α-quartz GeO2, complex of a vacancy on the germanium sublattice and phosphorus at the germanium position, charge -1, atom: P with 4 O at 1.47 to 1.60 Å, part of the defect | PBEsol ΔSCF on r2SCAN geometries (remark: such values missed their lab check, which had only other elements) | P 2p core-level binding energy shift relative to substitutional P on the Ge site in charge state +1: -2.76 eV
GaP, zirconium at the gallium position, charge +1, atom: P with 3 Ga at 2.38 Å and 1 Zr at 2.51 Å, 2.5 Å from the defect | r2SCAN ΔSCF (remark: such values missed their lab check, which had only other elements; one k-point can split like atoms by about 0.3 eV) | E_B(P 2p) − E_B(P 2p, perfect crystal): 0.11 eV | initial-state P 2p binding-energy shift with respect to the pristine crystal: 0.07 eV | final-state term of the P 2p CLS (referenced to the defect-free bulk): 0.04 eV
InP, complex of oxygen at the phosphorus position and magnesium at the indium position, charge 0, atom: P with 3 In at 2.53 to 2.56 Å and 1 Mg at 2.57 Å, 2.6 Å from the defect | PBEsol ΔSCF on r2SCAN geometries (remark: such values missed their lab check, which had only other elements; one k-point can split like atoms by about 0.3 eV) | E_B(P 2p) − E_B(P 2p, perfect crystal): -0.34 eV